Computed values

BaZnOS (010)/As2O5 (100) junction
functional: r²SCAN+rVV10
work of separation W_sep: 0.94 J m-2
minimum atom–atom distance between film and substrate: 1.73 angstrom
interface dipole (ID): -0.80 eV

P-4m2 Si3Ge(112) [diamond structure (110)] on Amm2 BaTiO3(010)
functional: r²SCAN+rVV10
work of separation W_sep: 1.69 J m-2
minimum atom–atom distance between film and substrate: 1.70 angstrom
interface dipole (ID): 1.59 eV

tetragonal GeO2 (110)/ScPdSb (110) junction
functional: r²SCAN+rVV10
work of separation W_sep: 2.03 J m-2
minimum atom–atom distance between film and substrate: 1.97 angstrom
interface dipole (ID): 1.67 eV

Co (0001) on VN (001)
functional: r²SCAN+rVV10
work of separation W_sep: 2.50 J m-2
work of adhesion (capped at twice the metal surface energy): 2.50 J m-2
contact angle: 91 deg
interfacial separation: 1.94 angstrom

bilayer NbSe2Br2 (space group 12)
functional: r²SCAN+rVV10
remark: this method failed a lab check: work of separation
ideal work of separation: 0.234 J m-2

VN (100)/Te (10-10) junction
functional: r²SCAN+rVV10
remark: this method failed a lab check: work of separation
work of separation W_sep: 0.70 J m-2

IrGe (001)/ZnO (11-20) junction
functional: r²SCAN+rVV10
remark: this method failed a lab check: work of separation
work of separation W_sep: 1.60 J m-2

Sr3SiO5 (110)/Rb2Se (111) junction
functional: r²SCAN+rVV10
work of separation W_sep: 0.94 J m-2
minimum atom–atom distance between film and substrate: 2.66 angstrom
interface dipole (ID): -0.40 eV